With mBEEF, we obtain for a (11-20)-oriented film of AlSrSiH (approximately 8 Å thick) an ionization energy of 4.3 eV. With HSE03, we obtain for the (001) surface of In4CuAg2 in C2/m, no. 12 (10.5 Å thin film) (remark: doubtful: it includes the strain energy of another functional's geometry) a surface energy of 0.6 J/m². With PET-OMat-S (machine-learned potential), we obtain for Pt-site Au (Au(Pt)) in CuPtBa in P-6m2, no. 187 (1 in every 8 substituted) a substitution energy of 0.0 eV. Calculations on Ga substituting for In (site 4 of 6) in In8P5As3 in Cm (12.5% Ga) with N12-SX yield a calculated widest gap near the Fermi level of 1.210 eV and a calculated gap between filled and empty levels of 1.210 eV. Calculations on ZnBeSe2 in P-4m2, no. 115 with HISS yield a calculated widest gap near the Fermi level of 3.884 eV and a calculated gap between filled and empty levels of 3.884 eV. Calculations on Bi substituting for Se (site 3 of 3) in MoSSe in P3m1 (1 in 12) with HSE06+D3(BJ) yield a calculated gap between filled and empty levels of 0.000 eV. Calculations on a neutral missing Zn atom (v(Zn)) in Zn2NbHf in P4/mmm, no. 123 (32-atom supercell) with r2SCAN+D3(BJ)-ATM+SOC yield a density of states within about 0.4 eV of the Fermi level of 0.628 states/eV per atom. Calculations on the (11-20) surface of CsYCdBr6 in P312 (7.2 Å film) with optB88-vdW yield an ionization energy of 6.9 eV. Calculations on AlGa2Pd2 in P-3m1, no. 164 with PBEsol yield a density of states within about 0.4 eV of the Fermi level of 0.251 states/eV per atom. With r²SCAN, we obtain for Hf3Mn2Ir in P4/mmm a density of states within about 0.4 eV of the Fermi level of 0.635 states/eV per atom, a spin polarisation near the Fermi level of -59.45 % and a largest spin moment on one atom of 0.644 μB. Calculations on O-site N (N(O)) (next to 4 Gd) in gadolinium titanate pyrochlore (1 in every 28 substituted) with r²SCAN (remark: doubtful) yield a calculated widest gap near the Fermi level of 2.810 eV and a calculated gap between filled and empty levels of 0.000 eV. Measurements on undoped Gd2Ti2O7 (cubic pyrochlore, Fd-3m) find a band gap of 3.5 eV. With r2SCANh, we obtain for LaTaO4 in Cmc21 a calculated widest gap near the Fermi level of 4.763 eV and a calculated gap between filled and empty levels of 4.763 eV. With PET-OMAD-S (machine-learned potential), we obtain for Ba3As2Bi in P-62m, no. 189 a shear modulus (Hill average) of 14.18 GPa, a Young's modulus (Hill average) of 36.80 GPa, an elastic constant C11 of 49.10 GPa, an elastic constant C12 of 25.69 GPa, an elastic constant C13 of 18.58 GPa and an elastic constant C33 of 49.79 GPa. With SevenNet-0 (machine-learned potential), we obtain for a neutral Sb-on-Mn antisite defect (Sb(Mn)) (next to 2 Mn, 3 Sb and 3 Sn) in SnMn4Sb3 in P-6m2, no. 187 (relative to the pure elements, supercell of 32 atoms) a formation energy of 0.7 eV. Calculations on Cd2Zn2Y2Mg in C2/m, no. 12 with PET-MAD-S 1.6 (machine-learned potential) yield a shear modulus (Hill average) of 27.85 GPa, a Young's modulus (Hill average) of 72.36 GPa, a highest zone-centre vibration of the computed cell of 267.9 cm⁻¹, an energy of mixing from MgY2Zn4 and MgY2Cd4 in the C2/m structure of 6.014 meV/atom, a Poisson's ratio (Hill average) of 0.299 and a longitudinal speed of sound in a polycrystal of 4.027 km/s. Calculations on Ni2Pt3Fe in P-1, no. 2 with r²SCAN yield a lattice constant a of 5.406 Å, a lattice constant b of 5.921 Å, a lattice constant c of 5.970 Å, a density of 15.56 g/cm³, a mean distance to the nearest neighbour of 2.557 Å and a mean distance from Pt to its 12 nearest neighbours of 2.688 Å.